First-principles data

[r²SCAN] CoAuS₂ (R3̄m, #166): gold electric field gradient (Vzz) = -45.6 ×10²¹ V/m², asymmetry parameter η of the Au EFG tensor = 0.00
[r²SCAN] Hf₃Ni₂IrGa₃ (P6̄2m, #189): iridium electric field gradient (Vzz) = 33.1 ×10²¹ V/m², asymmetry parameter η of the Ir EFG tensor = 0.00, magnitude of e²qQ/h at the Ir site = 654 MHz, max. NQR freq. (Ir) = 327 MHz
[r²SCAN] BaIrF₆ (R3̄, #148): iridium electric field gradient (Vzz) = -42.3 ×10²¹ V/m², asymmetry parameter η of the Ir EFG tensor = 0.07
[r²SCAN] CaPdPtAl5 (Imm2): platinum electric field gradient (Vzz) = 5.25 ×10²¹ V/m², asymmetry parameter η of the Pt EFG tensor = 0.63